First-principles data

Task: estimate the r²SCAN+rVV10 result for the band of the bend of SiH bonded to two Cl and O (the lower in wavenumber of 2 such; one mode per cell) at the reacting site before the step O-SiHCl2* + H2O → O-SiHCl(OH)* + HCl (earlier: SiHCl3 binds at O-H and loses Cl as HCl) on amorphous SiO2 with 4.1 OH per nm² (1.5 nm² cell) (remark: not checked against measurements; one small patch, and a learned potential made the glass).
Answer: IR band intensity per simulation cell (electric field along the surface normal) 31 km/mol

Task: estimate the DFT-PBEsol result for the band of the Si-H stretch of SiH3 bonded to Si (2 modes per cell) at the reacting site after the step Si2H6(g) → Si2H5* + H* (at two bonded surface atoms (bare Ge and bare Ge)) on otherwise hydrogen-covered silicon (110) face (cell area 1.3 nm²) (remark: not checked against measurements; the product may have lower forms; rough, from few k-points).
Answer: in-plane infrared intensity I_x + I_y per cell 120 km/mol